Simulation summary

| compound | symmetry | system | functional | result |
|---|---|---|---|---|
| Ca2Cu4ZnGe3 | P-4m2, #115 | - | HSE06 | density of states N(E) averaged over approximately EF ± 0.4 eV 0.329 states/eV per atom |
| tantalum diselenide | Cm, #8 | Si on the Se site (Si(Se)) (site 1 of 2), site fraction 1/24 | LDA | density of states N(E) averaged over approximately EF ± 0.4 eV 0.525 states/eV per atom |
| Sc5Fe | P-1, #2 | - | PBEsol | density of states N(E) averaged over approximately EF ± 0.4 eV 1.190 states/eV per atom; VRH shear modulus G 34.10 GPa; Hill-averaged Young's modulus 87.12 GPa; Poisson's ratio from the Hill-averaged bulk and shear moduli 0.277; polycrystalline longitudinal elastic wave velocity vl 5.426 km/s; polycrystalline transverse sound velocity 3.012 km/s |
| Ru3Rh2Co7 | P3m1 | Pt substituting for Rh (site 2 of 2), 25% Pt | PBEsol | density of states N(E) averaged over approximately EF ± 0.4 eV 1.141 states/eV per atom; spin polarization near the Fermi level -12.18 %; highest spin moment of any atom 1.792 μ_B |
| Hf2PdAg3 | P4mm, #99 | Au on the Pd site (Au(Pd)), site fraction 1/4 | r2SCAN | density of states N(E) averaged over approximately EF ± 0.4 eV 0.380 states/eV per atom |
| BaCaCoN2 | C2/m, #12 | - | AM05 | density of states N(E) averaged over approximately EF ± 0.4 eV 0.591 states/eV per atom; spin polarization near the Fermi level -36.25 %; highest spin moment of any atom 0.741 μ_B |
| TaNb2W5 | I4/mmm, #139 | neutral Nb monovacancy (V(Nb)), supercell size: 32 atoms | r2SCAN | density of states N(E) averaged over approximately EF ± 0.4 eV 0.606 states/eV per atom |
| Ca2Cu4GeAs3 | C222, #21 | Pb on the As site (Pb(As)) (4-fold site), site fraction 1/9 | HISS | density of states N(E) averaged over approximately EF ± 0.4 eV 0.188 states/eV per atom |
| Mg6RhAg | I4/mmm, #139 | neutral Rh-on-Mg antisite defect (Rh(Mg)) (13-fold site), supercell size: 72 atoms | HSE06 | density of states N(E) averaged over approximately EF ± 0.4 eV 0.307 states/eV per atom |
| InNiGe | F-43m, #216 | neutral In monovacancy (V(In)), supercell size: 24 atoms | r²SCAN+rVV10 | density of states N(E) averaged over approximately EF ± 0.4 eV 0.465 states/eV per atom |
| magnesium silicide | P-62m, #189 | As on the Si site (As(Si)) (site 2 of 2), site fraction 1/18 | r2SCAN | density of states N(E) averaged over approximately EF ± 0.4 eV 0.185 states/eV per atom |
| β-ditantalum nitride | - | Ga on the Ta site (Ga(Ta)), doped with 16.7% gallium | LDA | density of states N(E) averaged over approximately EF ± 0.4 eV 0.354 states/eV per atom |
| Zr5Co2Ga | I4/mcm, #140 | Al on the Ga site (Al(Ga)), site fraction 1/4 | r2SCAN | density of states N(E) averaged over approximately EF ± 0.4 eV 1.011 states/eV per atom |
| Co5Pt7 | Cm | Fe substituting for Co (site 4 of 5), 1 in 15 | HSE06 | density of states N(E) averaged over approximately EF ± 0.4 eV 0.370 states/eV per atom; spin polarization near the Fermi level -17.66 %; cell spin magnetic moment 39.84 μ_B; highest spin moment of any atom 3.547 μ_B |
| copper indium telluride | R3m, #160 | neutral interstitial Cu (Cu(i)), supercell size: 28 atoms | HSE06 | density of states N(E) averaged over approximately EF ± 0.4 eV 0.155 states/eV per atom |
| CaScSe2 | P4/mmm, #123 | Na on the Ca site (Na(Ca)), site fraction 1/8 | r2SCAN | density of states N(E) averaged over approximately EF ± 0.4 eV 0.420 states/eV per atom |
| Au12AgIn3 | Amm2, #38 | neutral Ag-on-In antisite defect (Ag(In)) (site 1 of 2), supercell size: 32 atoms | r²SCAN+SOC | density of states N(E) averaged over approximately EF ± 0.4 eV 0.301 states/eV per atom |
| YbAgBi | P63mc | In substituting for Bi, 1 in 12 | MS-PBEl | density of states N(E) averaged over approximately EF ± 0.4 eV 0.183 states/eV per atom |
| TaIr | Pmma, #51 | - | LDA | density of states N(E) averaged over approximately EF ± 0.4 eV 0.774 states/eV per atom |
| WRu2Ga | P4/mmm, #123 | Sn on the Ga site (Sn(Ga)), site fraction 1/8 | PBEsol | density of states N(E) averaged over approximately EF ± 0.4 eV 0.634 states/eV per atom |
| HfTiZn2 | Fm-3m | neutral Hf vacancy, 32-atom cell | PBEsol | density of states N(E) averaged over approximately EF ± 0.4 eV 0.799 states/eV per atom |
| Sn3Si11 | I-4m2 | neutral Si vacancy (site 6 of 6), 28-atom cell | PBEsol | density of states N(E) averaged over approximately EF ± 0.4 eV 0.185 states/eV per atom |
| TiTaCo2Al4 | Pmm2, #25 | neutral Ta monovacancy (V(Ta)), supercell size: 32 atoms | r2SCAN | density of states N(E) averaged over approximately EF ± 0.4 eV 0.486 states/eV per atom |
| AgCu2Al4 | R-3m, #166 | Hg on the Al site (Hg(Al)) (next to 12 Al), site fraction 1/16 | mBEEF | density of states N(E) averaged over approximately EF ± 0.4 eV 0.264 states/eV per atom |